Computed values

wurtzite magnesium telluride by WC => calculated minimum direct energy gap 2.232 eV [experimental value: band gap = 3.49 eV (β, wurtzite, direct)]
Nb2MoO8 (Cmm2) by HSE06 hybrid DFT => calculated minimum direct energy gap 2.954 eV
Al3BAs4 (R3m) by HSE06 hybrid DFT => calculated minimum direct energy gap 1.097 eV
Cd4BeTe5 (R3m), +1% uniaxial strain along [0001] by GGA-PBEsol => calculated minimum direct energy gap 0.827 eV